First-principles data

We ran r2SCAN meta-GGA on a Zn atom (bonded to 4 O; 3.23 Å from the defect) at interstitial H (charge -1; as a hydroxyl; nearest metals Zn at 2.4 Å, Ga at 2.6 Å, In at 2.6 Å, In at 2.7 Å and Ga at 2.9 Å) in low-density a-InGaZnO<sub>4</sub> (ρ = 5.24 g/cm³) (remark: such values missed their lab check; a learned potential made the glass; metals trap two of the electrons, and in HSE06 such forms are almost never as stable as charge +1) and found that its zinc-67 quadrupolar coupling C_Q is -12.9 MHz and its electric-field-gradient (EFG) asymmetry η is 0.78.